Q: What does r2SCAN+rVV10 give for B₆As (011̄2) (R3̄m) deposited on CuAlS₂ (101) (I4̄2d)?
A: The ideal work of separation (W_sep) is 1.72 J/m^2, the shortest distance across the interface is 1.84 Å and the interface dipole potential step ΔV is -0.147 eV.